First-principles data

| Compound | Space group | Functional | Remark | Formation energy referenced to the F4̄3m phases of YNiBi and ScNiBi [meV per atom] |
|---|---|---|---|---|
| YScNi₂Bi₂ | P4̄m2, No. 115 | hybrid DFT (HSE06) | doubtful: it includes the strain energy of another functional's geometry | 14.40 |